{"formula": "titanium telluride (Ti2Te3)", "sg": "C2/m", "xc": "PET-OMat-S (machine-learned potential)", "formation energy [eV per atom]": -0.7}
{"formula": "InAl2As2Sb(100) surface", "sg": "I-4m2", "case": "thickness t = 10.6 Å", "xc": "r2SCAN+D4+SOC", "surface energy [J/m²]": 0.8}
{"formula": "molybdenum dichloride dioxide (MoO2Cl2)", "case": "sheet", "xc": "LDA", "ionization energy [eV]": 8.2}
{"formula": "LiLuTe2", "sg": "P-3m1", "case": "neutral Te vacancy, 36-atom cell", "xc": "HISS", "remark": "doubtful: the run may have ended in a false, metastable or unconverged electronic or spin state", "theoretical widest gap near the Fermi level [eV]": 1.506, "net spin moment of the cell [μB]": 0.000, "largest spin moment on one atom [μB]": 0.026}
{"formula": "lead gold iodide (Pb2AuI7)", "sg": "P-1", "case": "(100)-oriented surface, thickness t = 8.6 Å", "xc": "PBEsol", "surface energy [J/m²]": 0.1}
{"formula": "ThRh2B2C", "sg": "I4/mmm", "xc": "HSE06", "theoretical band gap [eV]": 0.0}
{"formula": "platinum zinc germanide (Pt2ZnGe2)", "sg": "P-3m1", "case": "(11-20)-oriented surface, thickness t = 8.6 Å", "xc": "HISS", "work function [eV]": 4.6}
{"formula": "ScBN2", "sg": "C2/m", "xc": "r²SCAN", "shortest distance between two atoms [Å]": 1.412}
{"formula": "Pb5SnS2Te4", "sg": "Pm", "case": "Na atom occupying a Pb lattice site (Na_Pb) (site 3 of 5), 1 of 10 replaced", "xc": "HSE06", "theoretical widest gap near the Fermi level [eV]": 0.779, "theoretical gap between filled and empty levels [eV]": 0.000}
{"formula": "intermetallic Hf2Mn3Fe", "sg": "P63/mmc", "xc": "PET-OMat-S (machine-learned potential)", "elastic constant C44 [GPa]": 61.97, "Poisson's ratio (Hill average)": 0.348, "longitudinal speed of sound in a polycrystal [km/s]": 4.488, "transverse speed of sound in a polycrystal [km/s]": 2.168, "elastic Debye temperature [K]": 302.1}
{"formula": "intermetallic RuRh2Ga3", "sg": "P4/mmm", "case": "neutral antisite Ru on the Rh sublattice (Ru_Rh), supercell of 24 atoms", "xc": "PBEsol", "density of states within about 0.4 eV of the Fermi level [states/eV per atom]": 0.393}
{"formula": "Pb4SSe3", "sg": "Pmm2", "case": "neutral Se self-interstitial (Se_i), supercell of 32 atoms", "xc": "r2SCAN+rVV10", "largest shift of a host atom [Å]": 3.460}